Simulation summary

compound  symmetry  case  experiment  method  remark  result
trigonal InBPSb  P3m1, no. 156  -  -  PBE  doubtful: the gap is so narrow that the bands may be inverted  orientationally averaged effective hole mass (harmonic average) 0.138 m₀
GeSb₂S₂Te₂  -  free-standing 2D crystal, under an in-plane biaxial strain of +0.8%  -  r2SCAN  -  orientationally averaged effective hole mass (harmonic average) 1.633 m₀
orthorhombic ordered Hf₀.₂₅Ti₀.₂₅Zr₀.₅O₂  Immm, no. 71  constrained to the HfTiGe₂O₈ lattice  -  PBE  -  orientationally averaged effective hole mass (harmonic average) 1.978 m₀
orthorhombic KLaTi₂O₆  Amm2, no. 38  -  -  PBEsol  doubtful  orientationally averaged effective hole mass (harmonic average) 1.186 m₀
ZnSn3O4  P4mm  at 1 GPa  -  rev-vdW-DF2  -  orientationally averaged effective hole mass (harmonic average) 0.953 m₀
Mg2SnGeO6  R3  -  -  RPBE  -  orientationally averaged effective hole mass (harmonic average) 1.971 m₀
SD-Li₂PNO₂  -  under biaxial strain of +2% in the (010) plane  -  revPBE+D3(BJ)  doubtful  orientationally averaged effective hole mass (harmonic average) 5.464 m₀
tetragonal LiBiCr₄O₈  I4̄m2, no. 119  -  -  PW91  doubtful  orientationally averaged effective hole mass (harmonic average) 1.894 m₀
hexagonal SiC  P6̄m2, no. 187  under uniaxial strain of -1% in the [11̄00] direction  unstrained SiC (α, hexagonal, P63mc): hole mass 1 m_e  r2SCAN+rVV10  doubtful  orientationally averaged effective hole mass (harmonic average) 0.758 m₀
Bi4Se3Te3  Pm  -  -  PBE+D3  doubtful  orientationally averaged effective hole mass (harmonic average) 0.343 m₀
YScInN3  I4mm  +1% biaxial strain in the (100) plane  -  WC  -  orientationally averaged effective hole mass (harmonic average) 0.361 m₀
orthorhombic Be₃ZnO₄  Amm2, no. 38  -  -  PBE  -  orientationally averaged effective hole mass (harmonic average) 1.341 m₀; VRH shear modulus G 79.75 GPa; Hill-averaged Young's modulus 206.4 GPa